Relaxed structures from a DFT study of the etch step HBr(g) → Br (on 1 Al) + H (on 1 O) (HBr splitting its H-Br bond, starting over Al and O) on hydroxylated α-Al2O3(1-102), with 4.1 terminal OH and 4.1 bridging OH per nm²

They can include metastable forms, forms that only their symmetry keeps from distorting, and reference structures, such as a clean host or a free molecule. Many lattices were held, and may come from another functional. Learned potentials proposed many of the starting structures, and made any amorphous part.

A slab (60 Al, 1 Br, 21 H and 100 O atoms), relaxed in r2SCAN+rVV10 with the first 65 atoms held:
182
Lattice="10.7983 0 0 0.6738 11.2722 0 0 0 27.5" pbc="T T F"
H 9.309 0.597 6
H 5.128 2.852 6.002
H 0.938 5.106 6
H 7.551 7.364 6.001
H 3.372 9.616 6.002
O 9.184 0.006 6.743
O 5 2.26 6.744
O 0.815 4.515 6.743
O 7.428 6.771 6.744
O 3.245 9.024 6.744
H 6.199 1.309 7.363
H 2.016 3.564 7.362
H 8.631 5.818 7.363
H 4.444 8.073 7.362
H 11.059 10.328 7.363
O 6.59 0.655 8.027
O 2.406 2.909 8.026
O 9.019 5.164 8.027
O 4.834 7.418 8.027
O 0.65 9.673 8.026
O 1.939 0.255 8.116
O 8.552 2.51 8.116
O 4.368 4.764 8.116
O 10.981 7.018 8.116
O 6.796 9.273 8.116
Al 8.48 0.653 8.254
Al 4.296 2.907 8.255
Al 10.91 5.162 8.255
Al 6.725 7.416 8.255
Al 2.541 9.671 8.255
Al 1.013 1.689 8.575
Al 7.627 3.944 8.575
Al 3.443 6.198 8.575
Al 10.056 8.452 8.575
Al 5.872 10.707 8.576
O 10.252 0.896 9.113
O 4.387 1.123 9.067
O 6.068 3.15 9.114
O 0.202 3.378 9.067
O 1.883 5.405 9.114
O 6.816 5.633 9.067
O 8.497 7.659 9.114
O 2.631 7.887 9.067
O 4.312 9.914 9.114
O 9.245 10.141 9.067
Al 2.867 0.288 9.807
Al 9.481 2.543 9.807
Al 5.297 4.797 9.807
Al 1.112 7.052 9.807
Al 7.726 9.306 9.807
Al 6.195 1.466 9.877
Al 2.01 3.721 9.877
Al 8.624 5.976 9.878
Al 4.439 8.23 9.877
Al 11.053 10.484 9.877
O 7.992 1.322 10.22
O 1.82 1.793 10.235
O 3.807 3.576 10.22
O 8.433 4.047 10.235
O 10.421 5.831 10.22
O 4.249 6.301 10.235
O 6.236 8.085 10.22
O 10.862 8.556 10.235
O 2.051 10.34 10.22
O 6.678 10.811 10.236
O 10.093 2.151 11.538
O 5.914 4.403 11.536
O 1.726 6.663 11.533
O 8.336 8.924 11.539
O 4.151 11.172 11.538
O 5.494 1.717 11.557
O 1.306 3.972 11.556
O 7.924 6.236 11.555
O 3.738 8.489 11.557
O 10.348 10.739 11.559
Al 8.588 0.926 11.903
Al 1.109 2.059 11.931
Al 4.402 3.172 11.901
Al 7.724 4.313 11.931
Al 11.021 5.433 11.9
Al 3.536 6.566 11.929
Al 6.83 7.692 11.899
Al 10.148 8.826 11.928
Al 2.65 9.948 11.905
Al 5.955 11.083 11.923
O 7.093 0.102 12.648
O 1.23 0.348 12.616
O 2.912 2.343 12.627
O 7.843 2.598 12.621
O 9.527 4.6 12.624
O 3.662 4.848 12.601
O 5.343 6.858 12.621
O 10.275 7.114 12.604
O 1.154 9.114 12.628
O 6.091 9.375 12.616
Al 3.021 0.638 13.332
Al 6.36 1.766 13.35
Al 9.663 2.886 13.308
Al 2.166 4.02 13.336
Al 5.468 5.141 13.297
Al 8.787 6.286 13.325
Al 1.284 7.399 13.304
Al 4.591 8.538 13.335
Al 7.891 9.657 13.314
Al 11.213 10.787 13.339
O 4.841 0.551 13.693
O 9.442 0.968 13.68
O 0.67 2.783 13.703
O 5.267 3.213 13.68
O 7.281 5.06 13.686
O 1.081 5.482 13.671
O 3.094 7.302 13.686
O 7.693 7.749 13.679
O 9.698 9.56 13.705
O 3.512 9.999 13.69
O 2.372 0.889 15.048
O 8.934 3.149 14.989
O 2.768 3.621 15.007
O 4.748 5.408 14.971
O 9.383 5.887 15.005
O 0.572 7.661 14.994
O 5.199 8.137 15.005
O 7.164 9.946 15.037
O 1.001 10.397 15.018
O 6.932 1.339 15.092
Al 6.973 7.973 15.348
Al 5.382 0.156 15.388
Al 8.772 1.224 15.369
Al 1.318 2.371 15.445
Al 4.542 3.47 15.354
Al 7.916 4.676 15.405
Al 0.387 5.741 15.359
Al 3.7 6.904 15.413
Al 10.339 9.16 15.422
Al 2.816 10.29 15.391
O 6.385 3.853 16.091
O 0.508 4.057 16.106
O 7.126 6.311 16.117
O 2.934 8.558 16.086
O 9.523 10.811 16.135
O 10.556 1.56 16.156
O 4.728 1.783 16.175
O 2.185 6.077 16.155
O 8.789 8.322 16.155
O 4.654 10.567 16.222
Al 9.766 3.26 16.642
Al 5.562 5.506 16.623
Al 1.389 7.767 16.669
Al 8.021 9.945 16.65
Al 3.16 0.995 16.936
Al 6.505 2.183 16.918
Al 2.271 4.295 16.982
Al 8.896 6.537 16.983
Al 4.659 8.762 16.993
Al 11.319 11.044 16.987
O 2.171 2.46 17.113
O 8.819 4.686 17.099
O 4.641 6.926 17.076
O 11.226 9.189 17.105
O 8.364 2.034 17.18
O 4.18 4.282 17.168
O 10.781 6.544 17.199
O 2.385 11.003 17.201
O 6.443 0.166 17.289
O 6.584 8.827 17.268
H 4.64 3.675 17.848
H 2.762 10.287 17.848
H 8.745 1.399 17.878
H 0.385 5.894 17.875
H 6.99 8.142 17.905
H 5.782 0.019 18.004
O 5.953 2.913 18.439
O 3.71 9.173 18.447
O 9.905 0.438 18.471
O 1.567 4.973 18.474
O 8.186 7.206 18.479
H 5.62 2.362 19.155
H 8.074 6.641 19.246
H 4.104 9.587 19.219
Br 3.928 0.739 19.287
H 1.525 4.448 19.274
H 10.608 11.24 19.305

A slab (60 Al, 1 Br, 21 H and 100 O atoms), relaxed in r2SCAN+rVV10 with the first 65 atoms held:
182
Lattice="10.7983 0 0 0.6738 11.2722 0 0 0 27.5" pbc="T T F"
H 9.309 0.597 6
H 5.128 2.852 6.002
H 0.938 5.106 6
H 7.551 7.364 6.001
H 3.372 9.616 6.002
O 9.184 0.006 6.743
O 5 2.26 6.744
O 0.815 4.515 6.743
O 7.428 6.771 6.744
O 3.245 9.024 6.744
H 6.199 1.309 7.363
H 2.016 3.564 7.362
H 8.631 5.818 7.363
H 4.444 8.073 7.362
H 11.059 10.328 7.363
O 6.59 0.655 8.027
O 2.406 2.909 8.026
O 9.019 5.164 8.027
O 4.834 7.418 8.027
O 0.65 9.673 8.026
O 1.939 0.255 8.116
O 8.552 2.51 8.116
O 4.368 4.764 8.116
O 10.981 7.018 8.116
O 6.796 9.273 8.116
Al 8.48 0.653 8.254
Al 4.296 2.907 8.255
Al 10.91 5.162 8.255
Al 6.725 7.416 8.255
Al 2.541 9.671 8.255
Al 1.013 1.689 8.575
Al 7.627 3.944 8.575
Al 3.443 6.198 8.575
Al 10.056 8.452 8.575
Al 5.872 10.707 8.576
O 10.252 0.896 9.113
O 4.387 1.123 9.067
O 6.068 3.15 9.114
O 0.202 3.378 9.067
O 1.883 5.405 9.114
O 6.816 5.633 9.067
O 8.497 7.659 9.114
O 2.631 7.887 9.067
O 4.312 9.914 9.114
O 9.245 10.141 9.067
Al 2.867 0.288 9.807
Al 9.481 2.543 9.807
Al 5.297 4.797 9.807
Al 1.112 7.052 9.807
Al 7.726 9.306 9.807
Al 6.195 1.466 9.877
Al 2.01 3.721 9.877
Al 8.624 5.976 9.878
Al 4.439 8.23 9.877
Al 11.053 10.484 9.877
O 7.992 1.322 10.22
O 1.82 1.793 10.235
O 3.807 3.576 10.22
O 8.433 4.047 10.235
O 10.421 5.831 10.22
O 4.249 6.301 10.235
O 6.236 8.085 10.22
O 10.862 8.556 10.235
O 2.051 10.34 10.22
O 6.678 10.811 10.236
O 10.092 2.148 11.539
O 5.91 4.407 11.535
O 1.725 6.663 11.536
O 8.338 8.924 11.541
O 4.155 11.171 11.535
O 5.493 1.718 11.557
O 1.307 3.976 11.554
O 7.922 6.238 11.555
O 3.737 8.485 11.557
O 10.349 10.738 11.56
Al 8.585 0.923 11.906
Al 1.105 2.061 11.928
Al 4.406 3.178 11.899
Al 7.721 4.314 11.93
Al 11.014 5.432 11.9
Al 3.534 6.569 11.928
Al 6.837 7.699 11.905
Al 10.146 8.826 11.929
Al 2.645 9.94 11.9
Al 5.968 11.076 11.927
O 7.094 0.095 12.644
O 1.231 0.346 12.609
O 2.914 2.349 12.623
O 7.839 2.596 12.609
O 9.524 4.6 12.615
O 3.662 4.855 12.605
O 5.341 6.862 12.627
O 10.275 7.114 12.605
O 1.155 9.114 12.634
O 6.093 9.371 12.624
Al 3.036 0.637 13.296
Al 6.356 1.768 13.343
Al 9.652 2.883 13.304
Al 2.167 4.026 13.33
Al 5.467 5.148 13.301
Al 8.781 6.287 13.326
Al 1.278 7.395 13.307
Al 4.6 8.529 13.335
Al 7.899 9.658 13.342
Al 11.208 10.792 13.34
O 4.848 0.539 13.693
O 9.439 0.966 13.695
O 0.666 2.796 13.691
O 5.266 3.224 13.68
O 7.275 5.056 13.682
O 1.077 5.482 13.678
O 3.087 7.305 13.699
O 7.697 7.75 13.686
O 9.712 9.558 13.711
O 3.514 9.992 13.676
O 2.337 0.906 14.991
O 8.939 3.165 14.962
O 2.76 3.632 15.013
O 4.741 5.413 14.988
O 9.381 5.882 14.995
O 0.566 7.661 15.003
O 5.19 8.146 15.017
O 1.024 10.399 15.024
O 6.93 1.341 15.06
O 7.227 9.926 15.067
Al 5.462 0.123 15.39
Al 8.745 1.227 15.411
Al 1.276 2.417 15.424
Al 4.554 3.489 15.356
Al 7.909 4.676 15.399
Al 0.363 5.726 15.361
Al 3.694 6.906 15.425
Al 6.997 8.02 15.375
Al 10.305 9.144 15.433
Al 2.835 10.245 15.354
O 10.582 1.555 16.14
O 4.716 1.799 16.129
O 6.372 3.86 16.125
O 0.49 4.043 16.13
O 7.117 6.314 16.09
O 2.936 8.561 16.123
O 2.167 6.077 16.171
O 8.823 8.293 16.191
O 4.639 10.597 16.164
O 9.559 10.799 16.162
Al 3.143 1.025 16.641
Al 9.697 3.233 16.649
Al 5.569 5.528 16.641
Al 1.37 7.76 16.663
Al 6.564 2.16 16.91
Al 8.1 9.904 16.887
Al 11.379 11.043 16.853
Al 2.264 4.296 16.986
Al 8.855 6.517 17.003
Al 4.705 8.776 16.96
O 8.369 2.029 17.141
O 2.209 2.443 17.113
O 8.803 4.686 17.083
O 4.61 6.934 17.107
O 11.269 9.21 17.115
O 6.356 0.161 17.164
O 4.173 4.288 17.195
O 10.756 6.553 17.233
O 6.575 8.75 17.192
O 2.438 11.059 17.189
H 6.946 8.039 17.848
H 4.553 3.627 17.852
H 0.361 5.891 17.886
H 2.835 10.41 17.862
H 5.851 0.041 17.983
H 9.324 1.1 18.16
O 5.717 2.527 18.444
O 10.078 0.5 18.475
O 1.577 4.954 18.494
O 7.932 6.966 18.463
O 4.051 9.497 18.464
H 10.279 11.101 19.027
H 6.223 2.745 19.23
H 8.348 7.432 19.194
H 1.462 4.381 19.254
H 3.988 8.971 19.263
Br 8.538 9.906 19.346

A slab (60 Al, 1 Br, 21 H and 100 O atoms), relaxed in r2SCAN+rVV10 with the first 65 atoms held:
182
Lattice="10.7983 0 0 0.6738 11.2722 0 0 0 27.5" pbc="T T F"
H 9.309 0.597 6
H 5.128 2.852 6.002
H 0.938 5.106 6
H 7.551 7.364 6.001
H 3.372 9.616 6.002
O 9.184 0.006 6.743
O 5 2.26 6.744
O 0.815 4.515 6.743
O 7.428 6.771 6.744
O 3.245 9.024 6.744
H 6.199 1.309 7.363
H 2.016 3.564 7.362
H 8.631 5.818 7.363
H 4.444 8.073 7.362
H 11.059 10.328 7.363
O 6.59 0.655 8.027
O 2.406 2.909 8.026
O 9.019 5.164 8.027
O 4.834 7.418 8.027
O 0.65 9.673 8.026
O 1.939 0.255 8.116
O 8.552 2.51 8.116
O 4.368 4.764 8.116
O 10.981 7.018 8.116
O 6.796 9.273 8.116
Al 8.48 0.653 8.254
Al 4.296 2.907 8.255
Al 10.91 5.162 8.255
Al 6.725 7.416 8.255
Al 2.541 9.671 8.255
Al 1.013 1.689 8.575
Al 7.627 3.944 8.575
Al 3.443 6.198 8.575
Al 10.056 8.452 8.575
Al 5.872 10.707 8.576
O 10.252 0.896 9.113
O 4.387 1.123 9.067
O 6.068 3.15 9.114
O 0.202 3.378 9.067
O 1.883 5.405 9.114
O 6.816 5.633 9.067
O 8.497 7.659 9.114
O 2.631 7.887 9.067
O 4.312 9.914 9.114
O 9.245 10.141 9.067
Al 2.867 0.288 9.807
Al 9.481 2.543 9.807
Al 5.297 4.797 9.807
Al 1.112 7.052 9.807
Al 7.726 9.306 9.807
Al 6.195 1.466 9.877
Al 2.01 3.721 9.877
Al 8.624 5.976 9.878
Al 4.439 8.23 9.877
Al 11.053 10.484 9.877
O 7.992 1.322 10.22
O 1.82 1.793 10.235
O 3.807 3.576 10.22
O 8.433 4.047 10.235
O 10.421 5.831 10.22
O 4.249 6.301 10.235
O 6.236 8.085 10.22
O 10.862 8.556 10.235
O 2.051 10.34 10.22
O 6.678 10.811 10.236
O 10.092 2.151 11.536
O 5.91 4.406 11.535
O 1.726 6.664 11.535
O 8.336 8.924 11.541
O 4.157 11.17 11.537
O 5.494 1.717 11.559
O 1.307 3.977 11.554
O 7.922 6.237 11.556
O 3.738 8.486 11.558
O 10.348 10.737 11.557
Al 8.586 0.921 11.902
Al 1.104 2.06 11.927
Al 4.406 3.177 11.899
Al 7.721 4.315 11.93
Al 11.015 5.435 11.9
Al 3.534 6.571 11.929
Al 6.836 7.699 11.906
Al 10.144 8.826 11.929
Al 2.646 9.94 11.9
Al 5.969 11.075 11.927
O 7.095 0.097 12.649
O 1.231 0.346 12.605
O 2.913 2.348 12.623
O 7.84 2.596 12.614
O 9.523 4.6 12.619
O 3.664 4.855 12.605
O 5.341 6.862 12.627
O 10.274 7.113 12.606
O 1.155 9.112 12.628
O 6.092 9.371 12.625
Al 3.034 0.633 13.298
Al 6.356 1.767 13.347
Al 9.65 2.886 13.302
Al 2.167 4.029 13.325
Al 5.468 5.149 13.301
Al 8.781 6.288 13.33
Al 1.278 7.399 13.309
Al 4.598 8.532 13.341
Al 7.9 9.655 13.345
Al 11.212 10.784 13.336
O 4.85 0.539 13.696
O 9.442 0.965 13.676
O 0.662 2.797 13.688
O 5.268 3.223 13.682
O 7.276 5.053 13.685
O 1.078 5.486 13.676
O 3.088 7.305 13.699
O 7.696 7.747 13.688
O 9.71 9.561 13.708
O 3.509 9.993 13.681
O 2.332 0.907 14.989
O 8.924 3.144 14.98
O 2.76 3.632 15.004
O 4.745 5.41 14.99
O 9.383 5.873 14.998
O 0.567 7.666 15.005
O 5.19 8.144 15.019
O 1.008 10.399 15.017
O 6.938 1.346 15.078
O 7.224 9.924 15.066
Al 4.546 3.496 15.35
Al 5.456 0.102 15.387
Al 8.767 1.205 15.367
Al 1.28 2.412 15.416
Al 7.91 4.673 15.404
Al 0.37 5.743 15.359
Al 3.694 6.909 15.427
Al 7.002 8.022 15.381
Al 10.32 9.174 15.443
Al 2.801 10.249 15.362
O 10.56 1.575 16.123
O 4.709 1.801 16.124
O 6.378 3.848 16.135
O 0.504 4.055 16.114
O 7.121 6.306 16.094
O 2.933 8.564 16.126
O 2.17 6.081 16.171
O 8.828 8.296 16.192
O 4.635 10.599 16.166
O 9.545 10.812 16.163
Al 3.133 1.018 16.644
Al 9.746 3.247 16.634
Al 5.569 5.529 16.645
Al 1.366 7.77 16.67
Al 6.494 2.137 16.892
Al 8.11 9.898 16.913
Al 2.264 4.299 16.982
Al 8.861 6.517 17.009
Al 4.7 8.78 16.962
Al 11.335 11.078 16.987
O 2.206 2.446 17.102
O 8.814 4.668 17.084
O 4.61 6.934 17.107
O 11.264 9.219 17.122
O 6.348 0.165 17.166
O 8.356 2.022 17.192
O 4.173 4.288 17.192
O 10.759 6.551 17.232
O 6.571 8.746 17.186
O 2.431 11.062 17.187
H 6.935 8.039 17.847
H 8.86 1.389 17.864
H 4.546 3.627 17.853
H 0.369 5.89 17.886
H 2.828 10.421 17.866
H 5.856 0.027 17.991
O 5.701 2.519 18.445
O 10.049 0.625 18.452
O 1.57 4.95 18.488
O 7.937 6.955 18.466
O 4.053 9.502 18.465
H 9.682 0.052 19.138
H 6.209 2.744 19.228
H 1.444 4.374 19.245
H 8.341 7.452 19.185
H 4.007 8.991 19.274
Br 8.5 9.913 19.34

A slab (60 Al, 1 Br, 21 H and 100 O atoms), relaxed in r2SCAN+rVV10 with the first 65 atoms held:
182
Lattice="10.7983 0 0 0.6738 11.2722 0 0 0 27.5" pbc="T T F"
H 9.309 0.597 6
H 5.128 2.852 6.002
H 0.938 5.106 6
H 7.551 7.364 6.001
H 3.372 9.616 6.002
O 9.184 0.006 6.743
O 5 2.26 6.744
O 0.815 4.515 6.743
O 7.428 6.771 6.744
O 3.245 9.024 6.744
H 6.199 1.309 7.363
H 2.016 3.564 7.362
H 8.631 5.818 7.363
H 4.444 8.073 7.362
H 11.059 10.328 7.363
O 6.59 0.655 8.027
O 2.406 2.909 8.026
O 9.019 5.164 8.027
O 4.834 7.418 8.027
O 0.65 9.673 8.026
O 1.939 0.255 8.116
O 8.552 2.51 8.116
O 4.368 4.764 8.116
O 10.981 7.018 8.116
O 6.796 9.273 8.116
Al 8.48 0.653 8.254
Al 4.296 2.907 8.255
Al 10.91 5.162 8.255
Al 6.725 7.416 8.255
Al 2.541 9.671 8.255
Al 1.013 1.689 8.575
Al 7.627 3.944 8.575
Al 3.443 6.198 8.575
Al 10.056 8.452 8.575
Al 5.872 10.707 8.576
O 10.252 0.896 9.113
O 4.387 1.123 9.067
O 6.068 3.15 9.114
O 0.202 3.378 9.067
O 1.883 5.405 9.114
O 6.816 5.633 9.067
O 8.497 7.659 9.114
O 2.631 7.887 9.067
O 4.312 9.914 9.114
O 9.245 10.141 9.067
Al 2.867 0.288 9.807
Al 9.481 2.543 9.807
Al 5.297 4.797 9.807
Al 1.112 7.052 9.807
Al 7.726 9.306 9.807
Al 6.195 1.466 9.877
Al 2.01 3.721 9.877
Al 8.624 5.976 9.878
Al 4.439 8.23 9.877
Al 11.053 10.484 9.877
O 7.992 1.322 10.22
O 1.82 1.793 10.235
O 3.807 3.576 10.22
O 8.433 4.047 10.235
O 10.421 5.831 10.22
O 4.249 6.301 10.235
O 6.236 8.085 10.22
O 10.862 8.556 10.235
O 2.051 10.34 10.22
O 6.678 10.811 10.236
O 10.098 2.15 11.536
O 5.911 4.409 11.533
O 1.723 6.67 11.539
O 8.335 8.918 11.537
O 4.153 11.169 11.538
O 5.491 1.718 11.556
O 1.31 3.982 11.555
O 7.923 6.235 11.557
O 3.734 8.485 11.558
O 10.352 10.735 11.557
Al 8.586 0.918 11.901
Al 1.109 2.059 11.931
Al 4.407 3.179 11.9
Al 7.72 4.312 11.929
Al 11.014 5.438 11.899
Al 3.534 6.572 11.928
Al 6.834 7.693 11.905
Al 10.14 8.828 11.923
Al 2.648 9.944 11.903
Al 5.967 11.077 11.931
O 7.096 0.088 12.627
O 1.229 0.344 12.621
O 2.914 2.346 12.624
O 7.847 2.594 12.601
O 9.527 4.604 12.621
O 3.662 4.86 12.604
O 5.339 6.86 12.628
O 10.275 7.12 12.617
O 1.153 9.12 12.648
O 6.088 9.366 12.615
Al 3.05 0.633 13.307
Al 6.351 1.766 13.336
Al 9.652 2.887 13.297
Al 2.172 4.032 13.324
Al 5.469 5.145 13.304
Al 8.775 6.284 13.335
Al 1.277 7.403 13.314
Al 4.599 8.533 13.339
Al 7.879 9.656 13.332
Al 11.219 10.784 13.35
O 4.855 0.529 13.702
O 9.452 0.959 13.681
O 0.667 2.806 13.687
O 5.265 3.228 13.671
O 7.278 5.047 13.686
O 1.078 5.495 13.679
O 3.085 7.305 13.705
O 7.697 7.745 13.69
O 9.699 9.569 13.693
O 3.502 9.987 13.68
O 2.32 0.895 14.989
O 6.952 1.366 15.006
O 8.932 3.154 14.971
O 2.769 3.633 15.005
O 4.757 5.406 14.995
O 9.384 5.883 15.006
O 0.55 7.693 15.036
O 5.186 8.143 15.018
O 7.23 9.907 15.047
O 0.993 10.357 15.093
Al 0.359 5.72 15.348
Al 5.503 0.118 15.445
Al 8.726 1.216 15.354
Al 1.302 2.423 15.405
Al 4.571 3.487 15.358
Al 7.885 4.65 15.414
Al 3.726 6.906 15.422
Al 7.001 8.036 15.391
Al 10.24 9.174 15.388
Al 2.833 10.242 15.368
O 10.57 1.599 16.092
O 4.692 1.803 16.105
O 0.512 4.057 16.118
O 7.119 6.305 16.087
O 2.91 8.557 16.135
O 6.37 3.823 16.158
O 2.175 6.068 16.154
O 8.838 8.313 16.222
O 4.616 10.579 16.155
O 9.586 10.802 16.175
Al 3.152 1.006 16.641
Al 9.747 3.253 16.623
Al 1.408 7.691 16.649
Al 5.573 5.513 16.669
Al 8.019 10.014 16.936
Al 11.364 11.202 16.918
Al 6.455 2.041 16.983
Al 2.282 4.284 16.983
Al 8.844 6.508 16.994
Al 4.705 8.79 16.986
O 6.356 0.207 17.112
O 2.206 2.433 17.1
O 8.826 4.672 17.077
O 4.612 6.935 17.105
O 8.365 2.028 17.168
O 4.167 4.29 17.2
O 6.569 8.75 17.201
O 2.425 11.053 17.18
O 10.769 6.574 17.267
O 11.302 9.184 17.288
H 8.826 1.421 17.848
H 6.945 8.035 17.847
H 4.57 3.639 17.873
H 0.38 5.889 17.904
H 2.806 10.417 17.878
H 10.644 9.036 18.004
O 10.138 0.658 18.439
O 7.896 6.92 18.448
O 5.749 2.716 18.475
O 1.572 4.96 18.478
O 3.963 9.455 18.469
H 9.803 0.107 19.154
H 1.458 4.401 19.248
H 8.288 7.334 19.221
H 5.688 2.18 19.267
H 4.005 8.995 19.308
Br 8.785 9.759 19.287
